Computed values

- rhombohedral Cs3Ge3SbCl12 (R3m, rhombohedral): r2SCAN+rVV10 lowest zone-center optical phonon frequency 20 1/cm, wavenumber of the highest vibrational mode at the Brillouin zone center with TO–LO splitting 310 1/cm, average polar-mode frequency ⟨ω⟩ 68 1/cm
- PbGa2O4 (Ama2): DFT (r2SCAN) theoretical density 6.43 g/cm^3, energy above the lowest-energy combination of other phases 1 meV per atom, cohesion energy 4.68 eV/atom
- orthorhombic CaSnI4 (Pmm2, orthorhombic): optB86b-vdW computed bandgap 1.38 eV
- rhombohedral Ba2TaSbO6 (R3, rhombohedral): DFT (r2SCAN) electron density-of-states effective mass 1.31 m0, minimum directional electron effective mass 1.08 m0, maximum directional electron effective mass 1.56 m0, energy separation to the next conduction band at the CBM 0.35 eV, hole density-of-states effective mass 0.78 m0, smallest principal effective mass of holes 0.71 m0